According to r2SCAN meta-GGA, the (010) facet of strontium copper bismuth selenide (SrCuBiSe3) (space group P21/m) (6.1 Å thick layer) has an electron affinity of 3.63 eV.

At the PET-OMat-S (machine-learned potential) level, the (110) facet of Ti4CuGa5 intermetallic (space group P4/m) (13.1 Å thick layer) shows a surface energy of 1.82 J/m2.

According to SevenNet-l3i5 (machine-learned potential), the (100) facet of strontium iridium nickel antimonide (SrIrNiSb2) (space group P4/nmm) (9.1 Å thick layer) has a surface energy of 0.50 J/m2.

According to GGA-PBEsol, the (010) facet of barium platinum arsenide (Ba2PtAs2) (space group C2/m) (4.3 Å thick layer) has a computed band gap of 0.37 eV.

At the r2SCAN meta-GGA level, Fe2CoNi3 intermetallic (space group Cmmm) shows a density of states within about 0.2 eV of the Fermi level of 0.504 states/eV per atom, a spin polarisation near the Fermi level of -47.93 % and a largest spin moment on one atom of 3.069 μB.

According to r2SCAN meta-GGA, vanadium indium fluoride (VInF3) (space group C2/m) has a largest spin moment on one atom of 1.981 μB.

At the DD-PBE0 level, phosphorus substituting for selenium (next to 2 Ag, 3 Ca and 1 Y) in calcium yttrium silver selenide (Ca2YAgSe4) (space group P2/m) (1 of 16 replaced) shows a computed gap between filled and empty levels of 0.000 eV.

At the rev-vdW-DF2 level, the neutral selenium self-interstitial in K2B2Se7 (space group P-1) (calculated in a cell of 44 atoms) shows a computed widest gap near the Fermi level of 1.458 eV and a computed gap between filled and empty levels of 1.458 eV.

According to PET-OMat-S (machine-learned potential), the (110) surface of Nb2RhCo (space group P4/mmm) (7.9 Å film) has a surface energy of 2.18 J/m2.

At the HSE06 hybrid DFT level, Hf6PtAl2 intermetallic (space group P-62m) shows a density of states within about 0.4 eV of the Fermi level of 0.593 states/eV per atom.

At the AM05 level, the (11-20) facet of nickel silver fluoride (NiAgF2) (space group R-3m) (5.8 Å thick layer) (remark: doubtful) shows a density of states within about 0.2 eV of the Fermi level of 0.535 states/eV per atom and a spin polarisation near the Fermi level of -62.20 %.

According to r2SCAN meta-GGA, indium gold antimonide (InAu2Sb) (space group Pmma) has a lattice constant a of 5.622 Å, a lattice constant b of 4.293 Å, a lattice constant c of 7.626 Å, a density of 11.38 g/cm³, a mean distance to the nearest neighbour of 2.841 Å and a mean distance from Sb to its 6 nearest neighbours of 2.877 Å.

According to r2SCAN-L, hcp metallic silver (space group P63/mmc) has a density of states within about 0.4 eV of the Fermi level of 0.274 states/eV per atom.

At the HSE06 hybrid DFT level, beryllium cadmium sulfide (BeCd3S4) (space group I-42m) shows a computed widest gap near the Fermi level of 2.705 eV and a computed gap between filled and empty levels of 2.705 eV.

According to GGA-PBEsol, Y6Zn3SiGe2 (space group C2/m) has a formation energy of -0.57 eV/atom.

According to GGA-PBEsol, selenium substituting for chlorine in Ba4As2ClI (space group P2/m) (1 of 4 replaced) has a substitution energy of 1.39 eV.

According to GGA-PBEsol, the (010) surface of Ag2SiTe3 (space group Cmc21) (3.8 Å film) has an ionization energy of 5.06 eV.

According to EAM (force field), the (001) facet of WPtAu intermetallic (space group P4/nmm) (12.3 Å thick layer) has a surface energy of 0.90 J/m2.

At the SG4 level, neutral antisite yttrium on the tellurium sublattice (site 1 of 2) in yttrium iridium telluride (Y4IrTe3) (space group Cmmm) (calculated in a cell of 32 atoms) shows a density of states within about 0.4 eV of the Fermi level of 0.697 states/eV per atom.

According to HSEsol, Rb2Au2SeTe(010) surface (space group Amm2) (3.5 Å thick layer) (remark: doubtful: the cells may differ in a second way, such as a distortion that only some of them made, so their differences needn't come from the stated change) has a computed band gap of 2.19 eV.

According to HSE06+D3, an isolated sheet of CdCl2-type nickel(IV) oxide (3-layer slab) has an electron affinity of 6.84 eV.

According to HSE12, the (001) facet of NiCu2Sn4 intermetallic (space group C2/m) (5.1 Å thick layer) (remark: doubtful) has a density of states within about 0.2 eV of the Fermi level of 0.221 states/eV per atom.

According to DFT-LDA, the neutral bismuth self-interstitial in Sc2PBi (space group R3m) (28-atom supercell, referenced to the pure elements) (remark: doubtful: it includes the strain energy of another functional's geometry) has a formation energy of 0.12 eV.

At the r2SCAN meta-GGA level, the (100) facet of In3Ga2Sn2 intermetallic (space group C2/m) (5.1 Å thick layer) shows a mean distance to the nearest neighbour of 2.973 Å, a distance between the film's outermost nuclei of 3.299 Å and a shortest distance between two atoms of 2.807 Å.